DFT results

Calculations on the band of the antisymmetric stretch of H bonded to two Si (one mode per cell) at the reacting site after the step Si2H5* → SiH* + SiH4(g) (at two bonded surface atoms (Si-Si2H5 and Si-H)) on otherwise H-terminated Si(110) (1.3 nm² cell) with r2SCAN+rVV10 (remark: not checked against measurements; this method's intensities are noisy on Si and Ge, and weak ones by twofold or more; the product may have lower forms) yield an integrated IR absorption intensity per cell, polarised along the surface normal of 15 km/mol. With PBEsol, we obtain for the band of the bend of OH bonded to Si (mixed with the motion of the slab's own bonds; the 2nd highest in wavenumber of 3 such; one mode per cell) at the reacting site before the step Hf-O-H* + HfCl4 → Hf-O-HfCl3* + HCl (earlier: HfCl4 binds at O-H and loses Cl as HCl, then H2O replaces the grafted group's Cl with OH, releasing HCl (three times)) on (101)-oriented alpha-cristobalite SiO2 with 4.9 Q3 Si-OH surface sites per nm² (1.6 nm² cell) (remark: not checked against measurements) an integrated IR absorption intensity per cell, polarised along the surface normal of 5.0 km/mol. With r2SCAN+rVV10, we obtain for the band of the antisymmetric deformation of CH3 bonded to N (12 modes per cell) at the reacting site after the step N-H* + Hf(NMe2)4 → N-Hf(NMe2)3* + HNMe2 on NH2/NH-terminated β-Si3N4(0001) (6.0 NH2 nm⁻², 6.0 NH nm⁻²) (1.5 nm² cell) (remark: not checked against measurements; the product may have lower forms) an integrated IR absorption intensity per cell, polarised along the surface normal of 24 km/mol.